First-principles data

| compound | symmetry | method | result |
|---|---|---|---|
| orthorhombic Be2ZnS2Se | Cmc21, No. 36 | GGA-PBEsol | ΔE_f -0.91 eV per atom |
| tetragonal PdCu4 | P42/m, No. 84 | r2SCAN+rVV10 | density of electronic states g(E) within roughly 0.4 eV on either side of the Fermi level 0.303 states/eV per atom |